Computed values

Task: estimate the PBEsol result for Mg2Cd2Zn2Te5S in C2, No. 5.
Answer: electron band mass 0.11 m_0

Task: estimate the HSE06+BSE result for LaTaO4 in I41/a, No. 88 (P = 1.5 GPa) (remark: doubtful).
Answer: binding energy of the lowest Q = 0 exciton 0.904 eV, optical gap (lowest bright exciton) 5.670 eV and index of refraction n at a wavelength of 589 nm accounting for electron-hole attraction 2.129

Task: estimate the SevenNet-l3i5 (machine-learned potential) result for BaAgCuZn in R3m, No. 160.
Answer: mean atomic volume 25 Å³ per atom

Q: What does r2SCAN give for Mg2PtPd in I4/mmm, No. 139?
A: The basal-plane resistivity scaling figure of merit (ρ0λ) is 14.17 10⁻¹⁶ Ω m² and the bulk resistivity × MFP, c direction is 9.210 10⁻¹⁶ Ω m².

Q: What does SCAN give for NiAlAs in F-43m (on the lattice of NiAlP)?
A: The electronic density of states near the Fermi level (within about 0.2 eV) is 0.181 states/eV per atom, the mean Fermi speed is 5.840 10⁵ m/s and the maximum local spin moment is 0.000 μB.

Q: What does PBEsol give for CdSb2 in P-3m1, No. 164?
A: The compression modulus is 50 GPa.

Q: What does PBEsol+D3(BJ) give for Rb2SCl6 in Fm-3m (+0.5% uniaxial strain along [111])?
A: The ΔE vs. the undeformed cell is 0.067 meV atom⁻¹ and the uniaxial tensile stress (negative in compression) is 0.170 GPa.

Task: estimate the PET-OMat-S (machine-learned potential) result for Sc2Au2C in R-3m, No. 166.
Answer: ΔEf -0.5 eV/atom